{"formula": "SmCuSn", "sg": "P63/mmc", "xc": "r²SCAN", "⟨q_Bader⟩(Sm) [e]": 1.53, "⟨q_Bader⟩(Cu) [e]": -0.51, "⟨q_Bader⟩(Sn) [e]": -1.02}
{"formula": "CdCsSe₃Y", "sg": "Cmcm, #63", "xc": "r2SCAN+rVV10", "⟨q_Bader⟩(Cs) [e]": 0.81, "⟨q_Bader⟩(Y) [e]": 1.98, "⟨q_Bader⟩(Cd) [e]": 0.65, "⟨q_Bader⟩(Se) [e]": -1.15}
{"formula": "O₇RuSnSr₃", "sg": "I4mm, #107", "xc": "r²SCAN", "⟨q_Bader⟩(Sr) [e]": 1.62, "⟨q_Bader⟩(Sn) [e]": 2.62, "⟨q_Bader⟩(Ru) [e]": 1.83, "⟨q_Bader⟩(O) [e]": -1.33}
{"formula": "F₄Li₂OV", "sg": "Cc, #9", "xc": "r2SCAN+U", "⟨q_Bader⟩(Li) [e]": 0.92, "⟨q_Bader⟩(V) [e]": 2.30, "⟨q_Bader⟩(O) [e]": -1.01, "⟨q_Bader⟩(F) [e]": -0.78}
{"formula": "Sr2CrCl6", "sg": "P21/c", "xc": "r2SCAN+U+rVV10", "⟨q_Bader⟩(Sr) [e]": 1.65, "⟨q_Bader⟩(Cr) [e]": 1.37, "⟨q_Bader⟩(Cl) [e]": -0.78}
{"formula": "AlCaPd₂", "sg": "P6₃/mmc, #194", "xc": "r²SCAN", "⟨q_Bader⟩(Ca) [e]": 1.41, "⟨q_Bader⟩(Pd) [e]": -1.46, "⟨q_Bader⟩(Al) [e]": 1.51}
{"formula": "MgRh₂Ti", "sg": "P4/mmm, #123", "xc": "r²SCAN", "⟨q_Bader⟩(Mg) [e]": 1.58, "⟨q_Bader⟩(Ti) [e]": 1.53, "⟨q_Bader⟩(Rh) [e]": -1.56}
{"formula": "Cs2B2S7", "sg": "C2/c", "xc": "r2SCAN+rVV10", "⟨q_Bader⟩(Cs) [e]": 0.83, "⟨q_Bader⟩(B) [e]": 1.66, "⟨q_Bader⟩(S) [e]": -0.71}
{"formula": "C₈H₁₂N₂NiO₄S₂", "sg": "P2₁, #4", "xc": "r2SCAN+rVV10", "⟨q_Bader⟩(N) [e]": -1.09, "⟨q_Bader⟩(H) [e]": 0.13, "⟨q_Bader⟩(Ni) [e]": 1.31, "⟨q_Bader⟩(C) [e]": 0.56, "⟨q_Bader⟩(O) [e]": -1.26, "⟨q_Bader⟩(S) [e]": -0.06}
{"formula": "sodium hexafluoroplumbate(IV) (Na₂PbF₆)", "sg": "P3̄1m, #162", "xc": "r²SCAN", "⟨q_Bader⟩(Na) [e]": 0.91, "⟨q_Bader⟩(Pb) [e]": 2.53, "⟨q_Bader⟩(F) [e]": -0.72}
{"formula": "SrAl2Sb2O7", "sg": "R32", "xc": "r²SCAN", "⟨q_Bader⟩(Sr) [e]": 1.71, "⟨q_Bader⟩(Al) [e]": 2.56, "⟨q_Bader⟩(Sb) [e]": 1.87, "⟨q_Bader⟩(O) [e]": -1.51}
{"formula": "AmBr₂F", "sg": "Cm, #8", "xc": "r2SCAN+rVV10", "⟨q_Bader⟩(Am) [e]": 2.07, "⟨q_Bader⟩(Br) [e]": -0.64, "⟨q_Bader⟩(F) [e]": -0.80}
{"formula": "AcTe₆Th", "sg": "Amm2, #38", "xc": "r2SCAN+rVV10", "⟨q_Bader⟩(Ac) [e]": 1.83, "⟨q_Bader⟩(Th) [e]": 1.96, "⟨q_Bader⟩(Te) [e]": -0.63}
{"formula": "HfCrAl4", "sg": "Pmma", "xc": "r²SCAN", "⟨q_Bader⟩(Hf) [e]": 1.19, "⟨q_Bader⟩(Cr) [e]": -2.89, "⟨q_Bader⟩(Al) [e]": 0.42}
{"formula": "BrLa₅Sn₃", "sg": "P6₃/mcm, #193", "xc": "r²SCAN", "⟨q_Bader⟩(La) [e]": 1.30, "⟨q_Bader⟩(Sn) [e]": -1.87, "⟨q_Bader⟩(Br) [e]": -0.86}
{"formula": "CeI₂S₂", "sg": "P1̄, #2", "xc": "r2SCAN+rVV10", "⟨q_Bader⟩(Ce) [e]": 1.85, "⟨q_Bader⟩(S) [e]": -0.42, "⟨q_Bader⟩(I) [e]": -0.50}